First-principles data

[hybrid DFT (HSE06)] wurtzite-stannite Ag2ZnSiS4, vacant Zn site: charge-state transition level (-/0) referenced to the VBM = 0.64 eV, charge-state transition level (-/0) under the CBM = 1.90 eV